First-principles data

When ordered Ge<sub>1.5</sub>Si<sub>1.5</sub>N<sub>4</sub> (Pm) (-3% biaxial strain in the (001) plane) is calculated with PBE, the maximum first-shell Si–neighbour separation r<sub>max</sub> is 1.761 Å and the out-of-plane strain ε<sub>⊥</sub> for the (001) orientation is 2.312 %.
When NiIr<sub>2</sub> (P-3m1) is calculated with r²SCAN, the theoretical density is 18.57 g/cm³, the average nearest-neighbour interatomic distance is 2.570 Å, the unit-cell edge length a is 2.686 Å, the unit-cell parameter c is 6.341 Å and the average distance from the Ir site to its 12 nearest neighbors is 2.667 Å.
When hcp gold is calculated with PET-MAD-S 1.6 (machine-learned potential), the lowest optical-branch frequency at the BZ center (negative for an imaginary mode) is 39.12 cm⁻¹.
When Na2TaNbO6 (P4mm) is calculated with PBEsol, the theoretical bandgap is 1.70 eV.
When ordered Sn<sub>0.5</sub>Ge<sub>0.5</sub>C<sub>6</sub> (R3m) is calculated with GFN1-xTB (tight binding) (remark: without LO-TO splitting), the top zone-centre optical mode is 1235 cm⁻¹.
When Fe3CoB4 (Imm2) (+1% uniaxial strain along [100]) is calculated with MACE-MPA-0 (machine-learned potential), the mean atomic volume is 7.8 A^3/atom.
We ran PET-OMat-S (machine-learned potential) on NaAgClBr (P3m1) and found that its elastic constant C<sub>44</sub> is 2.82 GPa, its Poisson's ratio from the Hill-averaged bulk and shear moduli is 0.424, its longitudinal wave speed c<sub>L</sub> in a polycrystal is 2.735 km/s, its polycrystalline transverse sound velocity is 0.991 km/s and its Debye temperature Θ<sub>D</sub> from the average sound velocity is 106.4 K.
We ran PET-OMAD-S (machine-learned potential) on TaYB<sub>4</sub> (Pmmm) and found that its bulk modulus is 217 GPa.
We ran RPBE on W3NbSi8 (P2/m) (remark: doubtful: it includes the strain energy of another functional's geometry) and found that its enthalpy of formation is -0.34 eV atom⁻¹.
We ran GFN1-xTB (tight binding) on Si<sub>3</sub>Ge<sub>2</sub>Sn (P3m1) (+1% uniaxial strain along [1-100]) and found that its mean atomic volume is 24.2 A^3/atom.
We ran PBE+D3(BJ) on ordered In<sub>0.25</sub>Al<sub>0.75</sub>N (P3m1) (at 15 GPa) and found that its theoretical bandgap is 1.62 eV.
We ran revPBE on Ga<sub>3</sub>AlP<sub>2</sub>Bi<sub>2</sub> (Amm2) and found that its enthalpy of formation is -0.13 eV atom⁻¹.
When SnGeSi<sub>2</sub>O<sub>8</sub> (Pmmm) is calculated with PET-MAD-S 1.6 (machine-learned potential), the mean atomic volume is 9.3 A^3/atom.
We ran GFN1-xTB (tight binding) on GaIn<sub>2</sub>P<sub>3</sub> (P3m1) and found that its mean atomic volume is 24.9 A^3/atom.
We ran PBE+D3(BJ) on ordered W<sub>0.25</sub>Mo<sub>0.75</sub>S<sub>2</sub> (Pmm2) (at 1.5 GPa) and found that its maximum first-shell S–neighbour separation r<sub>max</sub> is 2.401 Å and its ΔV/V is -2.589 %.
When Al3PAs2 (P3m1) is calculated with PBE, the electron effective mass is 0.33 m₀.